DFT results

r2SCAN+rVV10 predicts that Sr2IrN in P4/mmm has a second-order elastic constant C$_{11}$ of 103 GPa, a second-order elastic constant C$_{12}$ of 23.3 GPa, a second-order elastic constant C$_{13}$ of 20.5 GPa, a second-order elastic constant C$_{33}$ of 369 GPa, a second-order elastic constant C$_{44}$ of 10.9 GPa and a second-order elastic constant C$_{66}$ of 26.6 GPa.

r2SCAN+rVV10 shifted to the HSE06 gap gives La$_2$NTe in No. 66 a theoretical excess of the optical onset over the energy gap of 0.28 eV, an E$_{onset}$ (direct absorption, α = 10/μm) of 1.29 eV, a direct optical absorption coefficient α at λ = 589 nm of 13 per μm and an ideal solar cell efficiency for a 0.5 μm thick absorber with direct absorption only of 8.8 %.

r2SCAN+rVV10 gives Nb$_3$SI$_4$Cl$_3$ in No. 156 a theoretical E$_{gap}$ of 1.00 eV.

r2SCAN gives Zr$_7$Sr$_2$O$_{16}$ in No. 148 an average net Bader charge per Sr atom of 1.62 e, an average net Bader charge per Zr atom of 2.68 e and an average net Bader charge per O atom of -1.37 e.